| Compound | Space group | Case | Functional | Remark | Result |
|---|---|---|---|---|---|
| ruthenium aluminide | Pm3̄m | randomly distributed substitutional Rh on Ru sites, concentration 50% on the ruthenium sublattice, 25.0 per 100 sites overall | r2SCAN on PBEsol geometries | - | density of states at the Fermi level 0.34 states/(eV atom) |
| tantalum | Im3̄m | isolated [111] wire in vacuum, 1.97 nm in diameter,, 48-atom repeat unit | r2SCAN | its moments are unsure; another spin state competes | density of states at the Fermi level 1.03 states/(eV atom) |
| molybdenum phosphide | P6̄m2 | freestanding (0001) thin film (t = 1.11 nm), thickness 7 atomic layers, two Mo-terminated surfaces, plus an ordered top-side Cl adlayer, areal density 5.5 at./nm² | r2SCAN | - | density of states at the Fermi level (per atom of the conductor) 0.830 states/(eV atom) |
| Pt2Al3 | P-3m1 | free-standing 2.99 nm thick (10-10) film, 25 atomic layers, both faces Al-terminated | r2SCAN | - | density of states at the Fermi level 0.147 states/(eV atom) |
| ditantalum silicide | I4/mcm | freestanding (100) thin film (t = 1.03 nm), 10 atomic planes thick, silicon outermost on each side | r2SCAN | - | density of states at the Fermi level 0.389 states/(eV atom) |
| nickel monoaluminide | Pm3̄m | randomly distributed substitutional Ar on Al sites, concentration 6% on the aluminum sublattice, 2.8 per 100 sites overall | LDA on PBEsol geometries | many defects may have changed form on relaxing | density of states at the Fermi level 0.41 states/(eV atom) |
| Nb3Al | Pm-3n | free-standing 0.92 nm diameter [110] nanowire, 28 atoms per repeat, as Al7Nb21 | PBEsol on rescaled r2SCAN geometries | functionals differ widely on its moments | density of states at the Fermi level 0.977 states/(eV atom) |
| tantalum carbide | Fm3̄m | freestanding (100) thin film (t = 0.45 nm), 2-layer slab | PBEsol on rescaled r2SCAN geometries | - | density of states at the Fermi level 0.382 states/(eV atom) |